Calculated properties

r²SCAN on r²SCAN+rVV10 geometries gives a C atom (bonded to 3 H and C; 4.3 Å above the adsorbate-free surface's top heavy atom) of intact adsorbed tBuCOOH on bare TiN(100) (coverage 0.86 per nm²) (remark: at best metastable, as a reacted form is lower; the hole is probably overscreened in this small cell; a charge-transfer final state, so the main line may lie higher) a Bader charge of C with the core hole (hole charge included) of -1.18 e and an adsorbate Bader electron gain in the core-hole state (overstates charge transfer) of 0.65.
r²SCAN+rVV10 gives a Cl atom (in CH3Cl2Si; bonded to Si) of reacted SiMeCl3 (split into CH3Cl2Si (on Ni and Si) and Cl (on Si)) on clean NiSi(010) surface (indexed in Pnma with b as the shortest axis) (surface coverage 0.89 nm⁻²) (remark: the thin slab distorts; the surface is metastable, as it has a lower form; other products may be lower) an interatomic distance between bonded Cl and Si atoms of 2.06 angstrom and a Δz above the uppermost heavy atom of the adsorbate-free surface of 3.1 angstrom.
transition-state theory on r²SCAN+rVV10 gives MoCl5 adsorbed on a full inhibitor layer of iodoethane (bound by EtI → C2H4* + I* + ½ H2; 2.7 per nm²), less one molecule per cell, on bare W(110) (1.48 nm² cell, gas at 10 Pa) (remark: not checked against measurements; the inhibitors move aside, over an unknown barrier; the reference layer relaxed to a lower form; with estimated vibrations) a base-10 logarithm of the equilibrium fractional coverage of the intact adsorbate at 400 °C, without reactions of 0.0.
DFT-PBEsol gives B4-type GaN with 41.7% of its cation sites occupied by Sc, columnar dopant ordering along the c axis (no applied stress, Ga28Sc20N48 supercell, polarization reversed uniformly by way of the layered hexagonal phase) (remark: not checked against measurements) a polarization reversal barrier of 127.7 meV per formula unit and an energy of the switched state relative to the initial state, with the dopant sites unchanged of -0.1 meV per formula unit.
DFT (r2SCAN) predicts that the Σ9 (111)/(-1-15)[1-10] asymmetric tilt grain boundary in fluorite NiSi2 (remark: a lower structure may exist) has a radius of the largest interstitial hole, to the nearest nucleus of 2.44 angstrom.
rev-vdW-DF2 predicts that *CH3CH2OH → *CH2CH2OH + *H on Rh(111) predosed with chlorine to 6.0 atoms nm⁻² (1.01 nm² surface supercell) (remark: not checked against measurements) has a Δ_rE for separately adsorbed species of 0.34 eV.
LAK on r²SCAN geometries predicts that an O atom (bonded to 1 In and 2 Ga; 3.42 Å from the defect) at an O vacancy (charge 0; the missing O was bonded to 1 In and 2 Ga; nearest metals Ga at 2.0 Å, In at 2.1 Å, Ga at 2.3 Å, In at 2.4 Å and In at 3.2 Å) in a-InGaO (In:Ga = 2:1) (remark: such values missed their lab check; a learned potential made the glass) has a ¹⁷O C_Q of -2.48 MHz.
rev-vdW-DF2 predicts that one Ir atom on free-standing monolayer 1H-NbS2 with two S vacancies, one in each face and as close as they can be (remark: not checked against measurements; leaving the opening costs more) has a trans-sheet penetration energy barrier measured from the as-landed position of 1.53 eV.